First-principles data

Formula & Space group & System & Method & Magnetic moment [μB per atom] \\
\hline
EuIn4 & - & (110) slab, approx. thickness 9 Å, Mg instead of the outermost In & r2SCAN+SOC & 1.43 \\
CaIrO3 & R-3 & (0001) surface, 14.5 Å film & GGA-PBEsol & 0.20 \\
PtFeO2 & - & (11-20) film, about 8 Å thick (on the ordered crystal's own axes), with Co for the outermost Fe & GGA-PBEsol & 0.37 \\
Mn2TiS4 & C2/m & (010) facet, d_slab = 8.2 Å & r²SCAN & 1.26 \\